First-principles data

1. ligand dissociation step on Rh(111) (BHOC(CF3)(CHC(CF3)(O))* → hfac* + BH*), hfac: hexafluoroacetylacetonate: rev-vdW-DF2 B-O distance in the transition state (breaking bond) 1.84 Å, magnitude of the transition state's imaginary frequency (rigid slab) 302 cm-1, net Bader charge on the adsorbate in the transition state -0.77 e, zero-point correction to the forward barrier -0.04 eV